First-principles data

Formula	Symmetry	Method	Mean plasma frequency [eV]
Ta2S3 (tantalum sulfide)	P-31m	r2SCAN+rVV10, from the Fermi surface	2.38
LaAlGe	P42mc	r2SCAN, from the Fermi surface	1.84
La3Pt4Ge4 (lanthanum platinum germanide)	Immm	r2SCAN, from the Fermi surface	3.52
Cu3Au-type Ni3Pt	-	r2SCAN, from the Fermi surface	6.82
YRhPtSi (yttrium rhodium platinum silicide)	Cmcm	r2SCAN, from the Fermi surface	3.76
SrNi5	P6/mmm	r2SCAN, from the Fermi surface	4.13
2H-BaCoO3	P63/mmc	r2SCAN, from the Fermi surface	1.61